Simulation summary

## PtPdLa₂Sb₂ (P3m1)
r²SCAN+rVV10 results
absorption of a small sphere in water (400 to 700 nm): 15 μm²/μm³
absorption of a small sphere in water (700 to 1350 nm): 2.4 μm²/μm³

## Nb₃ZnBa₄O₁₂ (Im-3m)
r²SCAN results
absorption of a small sphere in water (400 to 700 nm): 0.41 μm²/μm³
absorption of a small sphere in water (700 to 1350 nm): 2.5 μm²/μm³